Zr$_2$CuPdAl$_2$ (space group C2/m, No. 12) by AM05 (remark: doubtful: it includes the strain energy of another functional's geometry) -> mixing energy relative to ZrCuAl and ZrPdAl in the Imma structure 2.159 meV per atom
Zr4Cu3PdAl4 (space group P2/m) by optB88-vdW (remark: doubtful: it includes the strain energy of another functional's geometry) -> mixing energy relative to ZrCuAl and ZrPdAl in the Imma structure 1.198 meV per atom